Simulation summary

[HISS] rhombohedral Ir (R-3m), (0001) face, slab thickness = 13.3 Å: work function = 5.45 eV [experimental value: Ir (fcc, Fm-3m): work function = 5.3 eV (polycrystal)]
[DFT (r2SCAN)] orthorhombic TiAl2 (Cmmm), silver replacing titanium (Ag_Ti), 5.56% Ag doping: lattice constant a = 3.926 Å, lattice constant b = 12.07 Å, lattice constant c = 3.992 Å, mean distance from the doped site to its 12 nearest neighbours = 2.839 Å, change in volume per atom = 0.259 %